First-principles data

rev-vdW-DF2 gives the conversion of adsorbed 1,3-cyclohexadiene into cyclo[CH$_2$CHCHCHCHCH]* and H* on Mo(110) precovered with 10.7 CO/nm² (1.12 nm² cell, chd: 1,3-cyclohexadiene) a length of the breaking C-H bond in the transition state of 1.66 Å, a magnitude of the imaginary frequency at the transition state in the rigid-slab approximation of 647 cm-1, a net charge on the adsorbate at the saddle point (Bader partitioning) of -0.57 e and a ZPE correction to E$_a$,fwd of -0.11 eV. HSE06-D3(BJ)//r2SCAN+rVV10 gives the reaction O-H* + GaCl3 → O-GaCl2* + HCl (first ligand exchange) on hydroxylated rutile SnO$_2$(110) with 4.7 terminal and 4.7 bridging OH groups per nm² (1.29 nm² cell) (remark: not checked against measurements; sensitive to the slab's thickness) an E(separated products) − E(separated reactants) of -0.52 eV, a reaction energy from separated reactants to separated products, best site found of -0.89 eV, an E(adsorbed products) − E(separated reactants), before desorption of -0.95 eV and a desorption energy of the gaseous product of 0.43 eV. rev-vdW-DF2 gives Si solute at the Ru(0001)∥BLG coincidence-lattice interface (one solute atom per 0.82 nm², matched at 13:16 surface cells, rotated by 13.9°, graphene strained by -1% and -1%) (remark: the same calculation in r2SCAN missed its lab check; an idealized interface, with no sites tried inside the graphene) a Rice-Wang work-of-separation change ΔW$_{sep}$ per segregated atom ending up on the exposed graphene (positive if strengthening) of 5.41 eV. PBE0-D3(BJ)/SMD//B3LYP-D4 predicts that HBr-mediated Al–N bond scission in the AlN model cluster Al(OH)$_2$(H$_2$O)-NH$_2$ in water (3 further explicit waters, etchant at 1 mol/L, its parts already together, a path on which the metal first binds the new group) (remark: this method missed its lab check; the metal has fewer neighbors than in many solids, so may react far more easily than its film; the metal may hold too few waters; ωB97M-V's barriers on metals are below measured ones) has a largest free energy barrier at 25 °C measured from the reactants or any preceding minimum of 56.6 kJ/mol and a lg(k/s⁻¹) per bond from Eyring theory at 25 °C and c(preassociated etchant) = 1 mol/L of 2.9. r2SCAN molecular dynamics gives one impact of a neutral 8 eV He atom on bare W(100) (incident along the normal, on a line that passes 1.29 Å from W at the top and 1.64 Å from W at the top, slab at 0 K) (remark: one trajectory, not a mean) an E$_{kin}$(reflected He) of 7.24 eV, an E$_f$/E$_i$ of the scattered He of 90.6 %, a θ$_{out}$ of reflected He w.r.t. the surface normal of 12 deg and a lab-frame scattering angle of reflected He w.r.t. its incident direction of 168 deg. r2SCAN on r2SCAN+rVV10 geometries predicts that a C atom (bonded to 3 H and C; one of 3 alike) of intact adsorbed dicobalt hexacarbonyl tert-butylacetylene on monoclinic HfO$_2$ ($\bar{1}$11) surface after fluorination (18.3 × 10¹⁴ F atoms/cm²) (coverage 0.76 per nm²) (remark: the surface is metastable, as it has a lower form; a bond of the surface opens; less sure, as electrons probably drifted into a level that the hole pulls down) has a C Bader charge (core-hole state, incl. hole charge) of -1.06 e and a change in adsorbate Bader electron population from the ground state to the core-hole state (overestimates electron transfer) of 0.04. HSE06 on r2SCAN geometries gives zinc on the gallium sublattice at the Ga-core 90° Shockley partial dislocation in cubic GaSb [F$\bar{4}$3m, #216] (Burgers vector 1/6⟨112⟩, line along ⟨110⟩, glide plane (111), core structure: glide set, with the double-period reconstruction, one defect per 17.3 Å of line) (remark: the same calculation in r2SCAN missed its lab check in Si; includes the potential of a charged line, which depends on the cell; an electronic state is unsure) a defect–dislocation interaction energy, attraction counted as positive, Fermi energy 0.1 eV above the valence band edge of 0.44 eV and a defect–dislocation interaction energy, attraction counted as positive, Fermi energy 0.68 eV above the valence band edge of -0.04 eV. BEEF-vdW on rev-vdW-DF2 geometries predicts that an ordered monolayer of the amine C12H27N (R-NH2 → RNH2*, R = dodecyl) on bare Al(111) substrate (remark: not checked against measurements; a thicker slab binds a little more weakly; a small difference, which magnifies errors) has an energy change per molecule added on taking the packing density from 3.63 to 4.15 per nm² (negative if energy is released) of 1.5 eV and an energy change per molecule added on taking the packing density from 4.15 to 4.84 per nm² (negative if energy is released) of -1.5 eV. rev-vdW-DF2 gives the band of the C-O stretch of O bonded to C and Hf (mixed with the rock of CH3 bonded to C; the higher in wavenumber of 2 such; one mode per cell) at the reacting site after the step O-H* + Hf(OiPr)4 → O-Hf(OiPr)3* + iPrOH on α-cristobalite SiO2(101) with 4.9 single silanols per nm² (1.6 nm² cell) (remark: not checked against measurements; the product may have lower forms) an IR band intensity per simulation cell (electric field along the surface normal) of 9.5 km/mol. LAK on r2SCAN geometries predicts that an O atom (bonded to 4 In; 3.16 Å from the defect) at an O vacancy holding one H (charge -1; as H on metal; the missing O was bonded to 4 In; nearest metals In at 2.0 Å, In at 2.3 Å, In at 2.3 Å, In at 2.3 Å and In at 3.6 Å) in a-In-Ga-O (cation ratio In:Ga = 3:1) (remark: such values missed their lab check; a learned potential made the glass; it may ionize in a larger cell; metals trap two of the electrons, and in HSE06 such forms are almost never as stable as charge +1) has a ¹⁷O quadrupole coupling C_Q (eQV_zz/h) of -3.30 MHz. r2SCAN+rVV10 gives the reaction H2Se(g) → SeH* + H* (dissociative adsorption) at facing atoms of two dimer rows (bare Si and bare Si) on clean Si(001)-(2×1) (2.36 nm² cell) (remark: a state with two lone dangling bonds may have a lower, spin-polarized form) a bond distance of the new Se-Si bond in the product state of 2.30 Å and a bond distance of the new H-Si bond in the product state of 1.49 Å. HSE06 on r2SCAN geometries gives an O atom (bonded to 3 Ga; 3.75 Å from the defect) at an O vacancy with one H 3.0 Å away (charge -1; as H on metal; the missing O was bonded to 3 Ga; the metals nearest to the vacant site are Ga at 1.5 Å, Ga at 1.8 Å, Ga at 2.3 Å, Ga at 3.2 Å and Ga at 3.5 Å) in a-Ga$_2$O$_3$ (remark: such values missed their lab check; a learned potential made the glass; metals trap two of the electrons) a ¹⁷O quadrupole coupling C_Q (eQV_zz/h) of 5.40 MHz. ωB97M-V/SMD//B3LYP-D4 predicts that the reaction in which water breaks the Si-F bond of aqueous Si(OH)$_3$-F (1 further explicit water, in pure water, associative path) (remark: this method missed its lab check) has an electronic energy of the entrance-channel complex relative to the separated-reactant asymptote of -38.4 kJ/mol, an electronic energy of the first transition state (Si-O bond formation) relative to the separated reactants of -14.4 kJ/mol, an adduct-intermediate electronic energy measured from the reactants at infinite separation of -18.8 kJ/mol, an electronic energy of the second transition state (Si–F bond breaking with 2 hydrogen transfers) with respect to the isolated reactants of 40.1 kJ/mol and an electronic energy change from the isolated reactants to the product complex of -6.1 kJ/mol. HSE06 on r2SCAN geometries gives an O atom (bonded to 2 In and 2 Zn; 2.97 Å from the defect) at an O vacancy holding one H (charge +1; as H on metal; the missing O was bonded to 4 In; nearest metals In at 2.1 Å, In at 2.2 Å, In at 2.4 Å, In at 2.7 Å and Zn at 3.0 Å) in non-crystalline In–Ga–Zn oxide with [In]:[Ga]:[Zn] = 2:1:3 (remark: such values missed their lab check; a learned potential made the glass) a ¹⁷O quadrupole coupling C_Q (eQV_zz/h) of -3.82 MHz. HSE06 gives interstitial H near the interface of GeO2 on Ge(110) (1.8 Å into the amorphous GeO2 from interface 2, bonded to 1 O at charge +1, bonded to 1 O at charge -1, Fermi level at the VBM of Ge, against H2 molecules) (remark: one site in one model; its depth differs with its charge; not checked against measurements) an E$_f$ (q = +1) of -0.21 eV. r2SCAN predicts that Cu substituting for Co at the coincidence interface of Si-terminated CoSi2(111) with N-terminated wurtzite AlN(000-1) (one solute atom per 1.10 nm², matched at 9:13 surface cells, rotated by 13.9°, AlN strained by 0.7% and 0.7%) (remark: not checked against measurements; an idealized interface, with no sites tried inside the AlN; the conductor would break within itself first; includes a transfer of charge that parted faces wouldn't have) has a segregation energy at the AlN fracture surface relative to substitutional solute in bulk CoSi$_2$ (negative if favourable) of 0.16 eV. HSE06 ΔSCF on r2SCAN+rVV10 geometries gives a surface Zr atom (bonded to 6 O, and to C of the adsorbate; 1.1 Å below the adsorbate-free surface's top heavy atom) beside intact adsorbed CO on ZrO$_2$($\bar{1}$11) (monoclinic, clean surface) (coverage 0.75 per nm²) (remark: its lab check passed, but had no case like this; less sure for a transition metal in a compound) a ΔE$_B$(Zr 3d5/2) relative to the substrate line of 0.21 eV. r2SCAN+rVV10 gives zinc blende AlN with Ga on 16.7% of the cation sites and La on 16.7% of the cation sites (stress-free, one quasi-random Al32Ga8La8N48 cell) an effective coordination of Al atoms of 3.9, an average length of bonds to Al of 1.912 Å, an effective coordination of La atoms of 4.0, an average length of bonds to La of 2.347 Å, an effective coordination of Ga atoms of 4.0 and an average length of bonds to Ga of 1.973 Å. r2SCAN predicts that wurtzite ZnO with Li on 16.7% of the cation sites and Sc on 16.7% of the cation sites (stress-free, one quasi-random Zn32Li8Sc8O48 cell, lowest unconstrained path found for polarization reversal in 48 formula units) (remark: not checked against measurements) has a barrier height for polarization switching of 24.9 meV per formula unit. r2SCAN gives Pt incorporated on the Mg sublattice in MgO (charge -2) (remark: such values missed their lab check, which had only other elements; the frozen core may make Mg's shifts 10 to 20% too large) an initial-state Mg 2p core-level binding energy shift relative to the pristine crystal for an atom 2.3 Å from the defect center of -0.91 eV, an initial-state Mg 2p core-level binding-energy shift relative to the perfect crystal, averaged over 4 atoms 2.6 Å from the defect center of -0.64 eV, an initial-state Mg 2p core-level binding-energy shift relative to the perfect crystal, averaged over 2 atoms 3.2 Å from the defect center of -1.15 eV and an initial-state Mg 2p core-level binding-energy shift relative to the perfect crystal, averaged over 2 atoms 4.4 Å from the defect center of -1.06 eV. RPBE//rev-vdW-DF2 gives the reaction SiH3CH3* → CH3* + SiH3* on Si-terminated IrSi(011) (axes b < a < c) precovered with 4.4 PF3 per nm² (1.57 nm² cell) (remark: not checked against measurements; an adsorbed state may be short-lived) a reaction energy with each species adsorbed separately of 0.54 eV. r2SCAN+rVV10 gives the band of the Al-O stretch of OH bonded to two Al (2 modes per cell) at the reacting site after the step O-SiMe3* + ZnEt2 → O-ZnEt* + SiMe3Et (earlier: SiMe3(NMe2) binds at O-H and loses NMe2 as HNMe2) on hydroxyl-terminated α-Al$_2$O$_3$(0001) (15.3 μ-OH/nm²) (1.4 nm² cell) (remark: such values missed their lab check in r2SCAN+rVV10; the product may have lower forms; less sure, as it couples to atoms that were held) a lowest harmonic frequency in the band of 645 cm-1, an upper end of the band's harmonic frequency range of 678 cm-1, a harmonic wavenumber for polarization perpendicular to the surface of 654 cm-1 and a harmonic wavenumber for an electric field parallel to the surface of 666 cm-1. r2SCAN predicts that a Zn atom (bonded to 3 O and 1 H; to 4 O without the defect; 1.68 Å from the defect) at interstitial H (charge -1; as H on metal; nearest metals Zn at 1.6 Å, Zn at 1.7 Å, Zn at 2.9 Å, Zn at 3.1 Å and Ga at 3.2 Å) in amorphous Ga-Zn oxide (Ga:Zn = 1:2) (remark: not checked against measurements; a learned potential made the glass; usually not the lowest form at this charge; without the cell's charged background, about 0.2 eV higher per unit of positive charge; with the core hole its sign may differ) has an initial-state Zn 1s binding energy relative to the average for zinc in the defect-free film of -0.17 eV and a defect-induced initial-state shift in the Zn 1s binding energy of the same atom of 0.01 eV. DD-PBE0 on HSE06 geometries predicts that the vanadium interstitial in Ge (at the measured lattice, charge +2, spin 3/2, about Td symmetry, nucleus: Ge with 4 Ge at 2.44 Å, 5.02 Å from the atom with the most spin, mean of 4 alike) (remark: the isotropic part lacks core polarization) has an a$_{iso}$(⁷³Ge) of -4.18 MHz and an anisotropic ⁷³Ge hyperfine coupling constant b (A∥ = a + 2b) of -0.25 MHz.